Within r2SCAN, Y₅HfIr₆(132) in Cmmm, #65 is found to have a WF of 3.73 eV.
CdBe₂Se₃ in Cc, #9 was studied in HSE06, where its E_form equals -0.83 eV/atom.
The (118) surface of BaCdBi2 in I4/mmm was studied in r2SCAN, where its surface energy σ equals 0.47 J/m².
MgInGaO₄ in R3m, #160 was studied in r2SCANh, where its total magnetic moment per atom equals 0.00 Bohr magnetons per atom.